DFT results

crystal, symmetry, system, method, remark, valence band maximum below the vacuum level [eV]
Ga2SeS, -, sheet, DFT-r2SCAN, doubtful, 6.14
LiOH, P4/nmm, "two-dimensional structure, 3 ML", r2SCAN+D4, -, 5.22